Computed values

SnGeSiO6 (#3) by LDA (remark: doubtful) -> hole mass (harmonic mean over directions) 2.672 m_e
NbScSr2O6 (#123) by GGA-PBE (remark: doubtful) -> hole mass (harmonic mean over directions) 1.481 m_e
Zn2HgCdTe4 (#8), +3% uniaxial strain along [010] by GGA-PBE (remark: doubtful: the gap is so narrow that the bands may be inverted) -> hole mass (harmonic mean over directions) 0.078 m_e
SnSi3C4 (#215), +1% biaxial strain in the (111) plane by GGA-PBEsol -> hole mass (harmonic mean over directions) 0.607 m_e, energy relative to the unstrained cell 3.459 meV/atom, mean in-plane stress, positive in tension 4.792 GPa
Mg3H4O5 (#164), +2.4% uniaxial strain along [1-100] by PBE+D3(BJ) -> hole mass (harmonic mean over directions) 1.242 m_e, energy relative to the unstrained cell 2.183 meV/atom, uniaxial stress, positive in tension 3.886 GPa
ZnGeO2 (#99), at 1 GPa by rev-vdW-DF2 (remark: doubtful) -> hole mass (harmonic mean over directions) 0.869 m_e
Zn4S3Te (#8) by revPBE (remark: doubtful) -> hole mass (harmonic mean over directions) 0.338 m_e
PbMnCl2I2, sheet, +1.2% biaxial strain in its plane by GGA-PBEsol -> hole mass (harmonic mean over directions) 1.938 m_e, largest spin moment on one atom 4.412 μB, energy relative to the unstrained cell 1.230 meV/atom, mean in-plane stress, positive in tension 0.393 N/m